Calculated properties

monoclinic V2Cu4RbCsS8 [Pm, #6] was studied in PET-OMAD-S+D3(BJ) (machine-learned potential), where its compression modulus equals 32 GPa.

TiTaCo2Ge2 [P4mm] (on the lattice of TiTaV2Ge2) was studied in DFT-r2SCAN, where its magnetization M equals 0.6 Bohr magnetons per atom.